r2SCAN predicts that scandium monogermanide in P21/m, monoclinic has a volume of 19.1 Å³ per atom.
HSE06 predicts that LiCa4Sc3 in Cmmm, orthorhombic has a volume of 32.6 Å³ per atom.